Calculated properties

| compound | space group | theory | remark | result |
|---|---|---|---|---|
| In2Ti5N3 | R-3m | r2SCAN | metallic, and in good metals electrons carry most of the heat | electronic thermal conductivity κe at 300 K estimated using the Wiedemann-Franz law 12 W m-1 K-1; Pugh ratio (K/G) 1.54; longitudinal sound velocity 6.97 km/s; speed of sound (transverse waves) 4.11 km/s; Debye velocity 4.56 km/s; Debye temperature 572 K; lower limit of lattice thermal conductivity 1.5 W m-1 K-1 |
| Cs2AmO2F4 | C2/m | HSE06 | - | calculated band-gap energy 3.70 eV |
| BaCu2Al2 | I4/mmm | r2SCAN | - | reflectance (λ = 450 nm) 61 %; reflectance (λ = 550 nm) 57 %; reflectance (λ = 633 nm) 63 %; reflectance (λ = 650 nm) 62 % |
| Cs4BaCa3F12 | Im-3m | r2SCAN | - | Vzz(Cs) 4.62 ×10²¹ V/m²; cesium electric field gradient (EFG) asymmetry parameter 0.00; absolute value of the nuclear quadrupole coupling constant of cesium 0.383 MHz; highest pure quadrupole resonance frequency of cesium 0.082 MHz; Vzz(Ba) 0.00 ×10²¹ V/m²; Vzz(Ca) -3.41 ×10²¹ V/m² |